Within r²SCAN with semicore states, a Zn atom (bonded to 4 O at 1.91 to 2.03 Å) in melt-quenched amorphous InGaZnO4 (quench rate 3 K/ps) (quenched sample no. 7, free of defects) (remark: such values missed their lab check; a learned potential made the glass) is found to have a ⁶⁷Zn quadrupole coupling C_Q (eQV_zz/h) of 17.4 MHz.